First-principles data

compound	space group	case	method	remark	result
amorphous Ga-Zn mixed oxide with a molar Ga-to-Zn ratio of 5:1	-	Ga atom (bonded to 4 O; 3.21 Å from the defect) at interstitial H (charge -1; as H on metal; nearest metals Ga at 1.6 Å, Zn at 1.9 Å, Ga at 3.0 Å, Ga at 3.2 Å and Ga at 3.2 Å)	LAK on r2SCAN geometries	such values missed their lab check; a learned potential made the glass; usually not the lowest form at this charge	⁷¹Ga quadrupolar coupling constant C_Q -11.5 MHz
non-crystalline La2Si2O7	-	reaction Si-O + CH3OH → Si-OCH3 + H-O of one molecule with one Si-O bond, site selected as typical, Si–O distance 1.66 Å, first shell of 4 O for the attacked Si and 2 Si for the leaving O, Si–O–Si = 118°	r2SCAN+rVV10	this method missed its lab check on reaction energies; a learned potential made the glass; other bonds change too; the search is unsure in glasses with a metal	reaction energy relative to the gas-phase molecule and the pristine glass (negative = exothermic) 0.98 eV
amorphous In-Ga oxide (In:Ga = 1:5)	-	Ga atom (bonded to 4 O; 3.39 Å from the defect) at an O vacancy holding two H (charge 0; as two H on metals; the missing O was bonded to 3 Ga; nearest metals Ga at 1.9 Å, Ga at 2.0 Å, Ga at 2.1 Å, Ga at 3.7 Å and Ga at 3.9 Å)	HSE06 on r2SCAN geometries	such values missed their lab check; a learned potential made the glass	⁷¹Ga quadrupolar coupling constant C_Q 20.2 MHz
protolytic elimination of HCl from BCl3 + (CH3)3CNH2 to form BCl2NHC(CH3)3 in the gas phase	-	-	transition-state theory with Eckart tunneling on PBE0-D3(BJ)//ωB97X-D3(BJ)	the same calculation in ωB97M-V missed its lab check on rates	base-10 logarithm of the limiting high-pressure rate constant k∞ in cm³ molecule⁻¹ s⁻¹ at 100 °C -14.2; base-10 logarithm of the limiting high-pressure rate constant k∞ in cm³ molecule⁻¹ s⁻¹ at 200 °C -14.3; base-10 logarithm of the limiting high-pressure rate constant k∞ in cm³ molecule⁻¹ s⁻¹ at 300 °C -14.4; base-10 logarithm of the limiting high-pressure rate constant k∞ in cm³ molecule⁻¹ s⁻¹ at 400 °C -14.4
GaAlSb2	P-4m2	Ru on Ga's site, an ordered alloy, with the pure elements as reservoirs	rev-vdW-DF2 with HSE06 band edges	not checked against measurements	formation energy for EF in the middle of the band gap 2.27 eV; favored charge state for the Fermi level at the gap center 1 e
first TS for cleaving the Si-C bond of an organosilicate low-k cluster, Si(OH)3-CH3, by aqueous HF2⁻	-	no further explicit waters, etchant at 1 mol/L, associative path; at this point: Si-F forms	B3LYP-D4/C-PCM	-	silicon–carbon separation along the bond to the leaving group 1.858 Å; abs(ν_imag) 164 cm⁻¹; length of the forming Si–F bond 2.281 Å; bond angle between the attacking and departing groups 80 degrees
diffusion of the pair of substitutional S and a vacancy on Si sites along the coincidence interface of tetragonal MoSi2(110) with Ru(0001)	-	CSL-type match of 7:19 surface cells, in-plane rotation 4.2°, Ru strain 1.6% and 1.3%	GGA-PBEsol	the same calculation in r2SCAN missed its lab check; an idealized interface	migration energy barrier in the [-111] direction 2.31 eV; in-plane diffusion barrier ⊥ [-111] 2.31 eV; lowest-direction migration energy relative to bulk 1.19 eV; migration barrier in the easiest direction minus the bulk's, plus the segregation energy 0.25 eV
Pd segregant at the N-terminated Mo(110)/TiN(111) coincidence interface	-	1 solute per 0.98 nm², 14:13 surface unit cell match, twist angle 0.8°, TiN strain 0.2% and -2.7%	RPBE	the same calculation in r2SCAN missed its lab check; an idealized interface, with no sites tried inside the TiN; the fracture surfaces are metastable	change in ideal work of separation per segregant atom, Rice-Wang thermodynamic model, segregant on the Mo fracture surface (negative if embrittling) -1.16 eV
SiH2I2* → SiH2I* + I* on Si-terminated NiSi2(111) with 6.1 I nm⁻² preadsorbed	-	cell cross-section 1.15 nm^2	harmonic transition-state theory on rev-vdW-DF2	this method missed its lab check on clean surfaces' barriers	decadic logarithm of the forward rate coefficient in s⁻¹ at 200 °C 4.7; decadic logarithm of the forward rate coefficient in s⁻¹ at 300 °C 6.0; decadic logarithm of the forward rate coefficient in s⁻¹ at 400 °C 6.9; base-10 logarithm of the per-site reverse rate constant in s⁻¹ at 300 °C and unit coverages 7.0; log10(reaction probability per collision from the gas) at 300 °C, site blocking by the layer ignored -6.7
InAlP2	P-4m2	Au on In's site	DD-RSH-CAM	spin-orbit coupling matters here, and is left out; less sure for a partly filled d or f shell	ε(+1/0) − Ev 0.30 eV; Ec − ε(+1/0) 2.07 eV; ε(0/-1) − Ev 0.70 eV; Ec − ε(0/-1) 1.68 eV; ε(-1/-2) − Ev 1.30 eV; Ec − ε(-1/-2) 1.08 eV
amorphous 4:1:1 indium-gallium-zinc oxide	-	In atom (bonded to 6 O; 3.94 Å from the defect) at interstitial H (charge +1; as a hydroxyl; nearest metals Zn at 2.3 Å, Ga at 2.5 Å, In at 2.6 Å, In at 3.4 Å and In at 3.4 Å)	r²SCAN	not checked against measurements; a learned potential made the glass; includes a lasting rearrangement of the glass; without the cell's charged background, about 0.2 eV higher per unit of positive charge; with the core hole its sign may differ	In 1s binding energy shift without final-state effects, relative to the In average in the defect-free film 0.44 eV; initial-state ΔBE(In 1s) vs. the same atom without the defect -0.23 eV
hydrogen-terminated Si(110) surface	-	band of the Ge-H stretch of GeH bonded to three Si (2 modes per cell) at the reacting site before the step H* + H* → H2(g) (at two top atoms that face each other across a trough (Ge-H and Ge-H)), supercell cross-section 1.3 nm²	GGA-PBEsol	not checked against measurements	infrared intensity per cell for polarization perpendicular to the surface 25 km/mol
MgCl2 (10-14) surface	-	ligand transfer Cl* + SiI(CH3)3 → I* + SiCl(CH3)3, which hands I to a top Mg atom (originally bonded to 5 Cl), 1.56 nm^2 surface supercell	ωB97M-V//r2SCAN+rVV10	not checked against measurements; includes a rearrangement after desorption	desorption energy of the product molecule 0.07 eV
ordered Hf0.5Zr0.5O2	Pc, no. 7	complex of Ta incorporated on the Hf sublattice and F incorporated on the O sublattice, polar orthorhombic phase, Hf and Zr in alternate (001) planes, charge -2, on the O site with 2 Hf at 2.13 to 2.25 Å and 2 Zr at 2.13 to 2.26 Å, atom: Ta with 6 O at 2.02 to 2.60 Å and 1 Zr at 2.93 Å, part of the defect	PBEsol ΔSCF on r2SCAN geometries	such values missed their lab check, which had only other elements; the frozen core may make Ta's shifts 10 to 20% too large	Ta 4f BE shift referenced to the tantalum-on-hafnium defect with charge +1 -3.12 eV
non-crystalline Si2N2O with functional groups at areal densities of 1.7 nm⁻² (NH2), 3.4 nm⁻² (OH) and 3.4 nm⁻² (NH)	-	etch step (*N)(*O)2Si(NH2) + HCl(g) → (*N)(*O)2SiCl + NH3(g) (HCl replacing NH2), site: Si, initial bonds: O 1.63 Å, O 1.64 Å, N 1.71 Å, N 1.72 Å, bond broken: 1.71 Å, cell area: 1.18 nm²	RPBE//r2SCAN+rVV10	r2SCAN+rVV10 missed its lab check on barriers; a higher saddle may lie on the way; a proton is already shared or passed in the adsorbed state; its edge-sharing tetrahedra may be unusually reactive; one patch of a glass that a learned potential made; one site of one small amorphous model; the saddle covers only a later part of the step; the surface is metastable, as it has a lower form	E_act (adsorbed reactants → TS) 0.75 eV
amorphous In-Ga mixed oxide with a molar In-to-Ga ratio of 3:1	-	O atom (of a hydroxyl; neighbours Ga at 2.05 Å (which has 6 O), In at 2.15 Å (6 O); H at 0.973 Å; 0.97 Å from the defect) at interstitial H (charge +1; as a hydroxyl; nearest metals Ga at 2.2 Å, In at 2.6 Å, In at 3.0 Å, Ga at 3.1 Å and In at 3.2 Å)	r2SCAN with a full core hole	such values missed their lab check; a learned potential made the glass	O K-edge onset energy relative to that of the same atom in the defect-free cell 2.15 eV; O K-edge NEXAFS centroid shift referenced to the same atom without the defect 0.96 eV
missing O atom with N added, near the boundary of amorphous HfO2 on amorphous Al2O3	-	a-Al2O3 side of interface 1, d = 0.1 Å	HSE	one site in one model	net spin magnetic moment in charge state +3 0.00 μ_B; length of the shortest bond formed by the N atom, with O, charge state +3 1.224 Å; net atomic charge on the N atom from IAO population analysis, charge state +3 -0.06 e
CH2CHCCH* → CH2CHCC* + H* on the Si/Ti-terminated C54-TiSi2(131) surface (lattice parameters a < b < c)	-	-	harmonic transition-state theory on optB88-vdW//rev-vdW-DF2	the same calculation in rev-vdW-DF2 missed its lab check on barriers	decadic logarithm of the forward rate coefficient in s⁻¹ at 200 °C 2.8; decadic logarithm of the forward rate coefficient in s⁻¹ at 300 °C 4.7; decadic logarithm of the forward rate coefficient in s⁻¹ at 400 °C 6.0; base-10 logarithm of the per-site reverse rate constant in s⁻¹ at 300 °C and unit coverages 6.5; log₁₀ of the surface reaction probability per collision from the gas phase at 300 °C 0.0
aqueous oxidation of the Si-H bond in SiH3-H by H2O2 with HF	-	concerted oxidation pathway, 3 extra explicit waters, 1 mol L⁻¹ pre-associated etchant	PBE0-D3(BJ)/SMD//B3LYP-D4	this method missed its lab check	Gibbs free energy of association of the separated reactants into the reactant complex at 25 °C 23.9 kJ/mol; GTS − ΣG(isolated reactants) (25 °C, Si-O and H-O formed, Si-H and O-O cleaved, 4 H transferred) 125.6 kJ/mol; product-complex free energy at 25 °C, referenced to the free reactants -401.6 kJ/mol
Hf0.5Zr0.5O2 (polar orthorhombic Pca2₁) doped with Er on 6.25% of the cation sublattice and charge-balanced by vacancies on 1.56% of O sites	-	(111) film under +2% biaxial strain, one quasirandom Hf15Zr15Er2O63 supercell, lowest of the unconstrained polarization-reversal paths found, 32 f.u. reversed	HSE06 on r2SCAN+rVV10 geometries	4f levels left out	calculated bandgap (at the transition state) 5.29 eV
breaking of the Si-O bond of Si(NH2)3-OSiH3 by a pair of HF in water (silicon oxynitride cluster model)	-	3 additional explicit water molecules, 1 M preassociated etchant, associative pathway	ωB97M-V/SMD//B3LYP-D4	this method missed its lab check; probably overstates the barrier, as another protonated group would leave first	effective activation Gibbs energy at 25 °C (maximum rise above the lowest preceding minimum, reactants included) 75.9 kJ/mol; log10 of the Eyring rate constant per bond (s⁻¹) at 25 °C and 1 M preassociated etchant -0.5
the gas-phase dissociation Co(CO)2(NO)(NCMe) → Co(CO)2(NCMe) + NO	-	NCMe: acetonitrile	r2SCAN-D4//ωB97X-D3(BJ)	not checked against measurements	dissociation energy at 0 K 2.18 eV
wurtzite GaN	P63mc	Mn on Ga's site next to P on N's site, charge +1, spin 3/2, about Cs symmetry, nucleus: Mn with 3 N at 1.88 to 1.89 Å and 1 P at 2.21 Å, part of the defect and with the most spin	r2SCAN on HSE06 geometries	-	Voronoi spin population of the atom 2.909 electrons
amorphous In-Zn oxide (In:Zn = 1:3)	-	In atom (bonded to 6 O; to 5 O without the defect; 2.75 Å from the defect) at interstitial H (charge -1; as a hydroxyl; nearest metals Zn at 2.4 Å, Zn at 2.7 Å, Zn at 2.7 Å, In at 2.8 Å and In at 2.9 Å)	LAK on r2SCAN geometries	such values missed their lab check, which had only other elements; a learned potential made the glass; it may ionize in a larger cell; metals trap two of the electrons, and in HSE06 such forms are almost never as stable as charge +1; includes a lasting rearrangement of the glass	¹¹⁵In quadrupolar coupling constant C_Q 95 MHz